First-principles data

r2SCAN+rVV10 predicts that HfTiS6 [Pm] has a net magnetic moment of 0.00 μB/atom. r2SCAN+U gives Co2ScAl3O8 [R-3m, rhombohedral] a net magnetic moment of 0.00 μB/atom. r²SCAN gives SrGa2O4 [Pnma, orthorhombic] a net magnetic moment of 0.00 μB/atom. r2SCAN+rVV10 gives YGeTe [P-3m1] a net magnetic moment of 0.00 μB/atom. r2SCAN+rVV10 gives BaYAuTe3 [Cmcm] a net magnetic moment of 0.00 μB/atom. r²SCAN predicts that NaBC7 [P1] has a net magnetic moment of 0.00 μB/atom. r2SCAN+rVV10 gives CsAgPt3Se4 [P6/mmm, hexagonal] a net magnetic moment of 0.00 μB/atom. r²SCAN gives Nb2O5 [P42/m, tetragonal] a net magnetic moment of 0.00 μB/atom. r²SCAN predicts that Li4Sr3Si2N6 [C2/m, monoclinic] has a net magnetic moment of 0.00 μB/atom. r²SCAN gives Gd3Y5O12 [P1, triclinic] (remark: the magnetic order is undecided) a net magnetic moment of 0.35 μB/atom. r2SCAN+rVV10 gives double perovskite Cs2LiLuCl6 a net magnetic moment of 0.00 μB/atom. r²SCAN gives LaAc2GaN3 [R-3m] a net magnetic moment of 0.00 μB/atom.